Computed values

Task: estimate the PBEsol result for NaBO2 (Cmc2_1) (uniaxial strain ε = -1.5% along [010]).
Answer: lowest optical phonon at the zone centre (negative if imaginary) 56.45 cm⁻¹

Q: What does PET-OMat-S (machine-learned potential) give for Al3Ga5Sb4As4 (Amm2) (uniaxial strain ε = -3% along [100])?
A: The lowest optical phonon at the zone centre (negative if imaginary) is 48.53 cm⁻¹.